Simulation summary

crystal & symmetry & case & method & remark & EA [eV] & observed \\
\hline
Cu$_{2}$InAlO$_{4}$(010) & C2/m, No. 12 & 7.6 Å thick layer & DFT-PBE & - & 4.24 & - \\
rutile-type ZrO$_{2}$(100) & - & 9.8 Å thick layer & DFT-r2SCAN & - & 3.52 & ZrO2 (phase not stated): electron affinity 2.4 eV \\
Hg$_{2}$MgS$_{2}$Se(100) & I$\bar{4}$m2, No. 119 & 8.4 Å thick layer & DFT-PBEsol & - & 4.59 & - \\
zinc blende AlP(110) & F$\bar{4}$3m, No. 216 & 5.8 Å thick layer & DFT-HSE06 & - & 5.00 & - \\
CdSn$_{2}$O$_{3}$(100) & C2/m, No. 12 & 13.7 Å thick layer & DFT-PBEsol & - & 3.02 & - \\
GaAlPSb & P3m1 & (11-20) surface, 4.1 Å film & DFT-HSE06 & - & 3.59 & - \\
InAlSb$_{2}$(11$\bar{2}$0) & P3m1, No. 156 & 4.5 Å thick layer & DFT (LDA) & - & 3.92 & - \\
SnSiO$_{4}$(010) & Cmmm, No. 65 & 6.5 Å thick layer & HSE06@PBE & - & 5.68 & - \\
Ag4WO4 & I4/mmm & (001) surface, 4.8 Å film & revTPSS & - & 3.73 & - \\
α-YbH$_{2}$(001) & - & 9.8 Å thick layer & DFT-HSE06 & 4f levels left out & 1.26 & - \\
PbGeO$_{3}$(001) & C2/m, No. 12 & 13.4 Å thick layer & HSE06@PBE & - & 3.96 & - \\
MnP$_{2}$SnSe$_{6}$ & - & free-standing 2D crystal & DFT-PBE & - & 4.09 & - \\